First-principles data

Crystal, Space group, System, lab value, Method, Remark, Surface energy σ [J m-2]
Sc5Ge2(110) surface, "C2/c, no. 15", -, -, DFT-r2SCAN, -, 1.4
Cu(BF4)F(110) surface, "C2/c, no. 15", -, -, DFT-r2SCAN, -, 0.2
Sc2SbS(101) surface, "Pnma, no. 62", -, -, r2SCAN+rVV10, -, 1.1
InSn2Br5(310) surface, "I4/mcm, no. 140", -, -, r2SCAN+rVV10, -, 0.2
La2Sn3Bi3(112) surface, "Pmmm, no. 47", -, -, r2SCAN+rVV10, -, 0.6
PdVO4(110) surface, "I41md, no. 109", -, -, DFT-r2SCAN, -, 0.5
ordered GeSe0.5S0.5(102) surface, "P21/m, no. 11", -, -, r2SCAN+rVV10, -, 0.3
HgZn2Te3(101) surface, "Cc, no. 9", -, -, r2SCAN+rVV10, -, 0.4
ThPd5Ag2(001) surface, "I4/mmm, no. 139", -, -, r2SCAN+rVV10, -, 1.5
tetragonal Fe3B, I-4, (001) surface, -, DFT-r2SCAN, -, 2.7
orthorhombic zirconium(IV) nitride(201) surface, -, -, -, DFT-r2SCAN, may be polar, 1.9
CuSiON(001) surface, "Cmce, no. 64", -, -, DFT-r2SCAN, -, 1.8
BiGaTeO6, P312, (11-22) surface, -, DFT-PBEsol, -, 0.9
Nb5Ge3B(11-22) surface, "P63/mcm, no. 193", -, -, DFT-r2SCAN, -, 2.1
Mn2Ge(11-20) surface, "P63/mmc, no. 194", -, -, DFT-r2SCAN, -, 1.1
Y3MoO6(12-32) surface, "R-3, no. 148", -, -, r2SCAN+U, -, 1.6
lanthanum diarsenide(10-2) surface, "P21/c, no. 14", -, -, DFT-r2SCAN, -, 0.6
10H-silicon carbide(10-10) surface, "P3m1, no. 156", -, SiC (phase not stated): mean surface energy = 2.8 J/m² (ceramic), DFT-r2SCAN, may be polar, 3.5
Na2ZrTeO6(100) surface, "P21/c, no. 14", -, -, DFT-r2SCAN, -, 1.4
Zr4SiC2(023) surface, "Cmcm, no. 63", -, -, DFT-r2SCAN, -, 2.0
Sc2TeS2(0001) surface, "P-3m1, no. 164", -, -, r2SCAN+rVV10, -, 0.1
Zr3SiC2, P63/mmc, (10-10) surface, -, DFT-r2SCAN, -, 1.8
Cs2Te2(031) surface, "Pbam, no. 55", -, -, DFT-r2SCAN, -, 0.2
Hf2SnN MAX phase(10-11) surface, "P63/mmc, no. 194", -, -, DFT-r2SCAN, -, 1.3
spinel magnesium scandium selenide(111) surface, "Fd-3m, no. 227", -, -, r2SCAN+rVV10, -, 0.8
cubic double perovskite Ba2LuOsO6(311) surface, -, -, -, DFT-r2SCAN, may be polar, 1.5
Hf4Os3Ir, Im-3m, (110) surface, -, DFT-r2SCAN, -, 2.3
C15 ZrCo2, Fd-3m, (211) surface, -, DFT-r2SCAN, -, 2.4
Ti3TeS5(0001) surface, "P3m1, no. 156", -, -, r2SCAN+rVV10, -, 0.2
MoCr3(221) surface, "Cmcm, no. 63", no spin, -, DFT (LDA), -, 3.4
Pt2Bi3Sb(010) surface, "P21, no. 4", -, -, DFT-r2SCAN, -, 0.7
Ho2Ir2Si(110) surface, "C2/c, no. 15", -, -, DFT-r2SCAN, -, 1.6